Q: What does PBEsol+DMFT give for the (110) facet of AlRuVTa (space group F4̄3m) (6.6 Å thin film)?
A: The largest lasting moment of a d shell in the paramagnet is 2.447 μB and the largest instantaneous moment of a d shell is 2.897 μB.